Simulation summary

Formula & Symmetry & System & Functional & Result \\
\hline
K$_4$SeS & P4/mmm, tetragonal & - & LDA & B$_0$ 22 GPa \\
Ge$_2$SiC & P$\bar{4}$m2, tetragonal & [001] axis strained uniaxially by -2% & GFN1-xTB (tight binding) & density of states N(E) averaged over approximately E$_F$ ± 0.2 eV 0.086 states/eV per atom; strain energy per atom 2.491 meV/atom; σ$_{uniaxial}$ (tensile > 0) -2.216 GPa \\